Computed values

According to r²SCAN, Li24PtNb7O32 (space group R3m) has a formation energy of -2.48 eV/atom.
At the r²SCAN level, Rb2ZnSnSe4 (space group Fddd) shows a formation energy of -0.99 eV/atom.